film of SrZn2As2 (0001) on MgI2 (0001); r²SCAN+rVV10 with HSE06 band edges; valence-band edge of SrZn2As2 above that of MgI2: 3.00 eV; conduction-band edge of SrZn2As2 above that of MgI2: -0.0502 eV